Simulation summary

With r2SCAN+rVV10, we obtain for wurtzite GaN with In on 8.33% of the cation sites ((0001) film at -1% biaxial strain, one quasi-random Ga44In4N48 cell) a mean internal parameter u of 0.3744.